Simulation summary

Compound & Theory & Remark & Result \\
\hline
bismuth adatom on a free-standing trigonal-prismatic (2H) MoSe$_{2}$ monolayer & hybrid DFT (HSE06) & lacks dispersion, which matters here; such sites, shapes and spins missed their lab check & separation between the Bi atom and its closest neighbour, Se, for q = 0 3.82 angstrom; out-of-plane height of Bi above the monolayer's outer atomic plane in the 0 charge state 3.31 angstrom; atomic charge of Bi by Bader partitioning, total charge 0 0.07 e \\
Bi substituting for W in free-standing monolayer 2H-WSe$_{2}$ & hybrid DFT (HSE06) & such sites, shapes and spins missed their lab check & separation between the Bi atom and its closest neighbour, Se, for q = +1 2.76 angstrom; atomic charge of Bi by Bader partitioning, total charge +1 1.13 e; total spin magnetization for charge state 0 1 μB; separation between the Bi atom and its closest neighbour, Se, for q = 0 2.73 angstrom; atomic charge of Bi by Bader partitioning, total charge 0 1.11 e; total spin magnetization for charge state -2 1 μB \\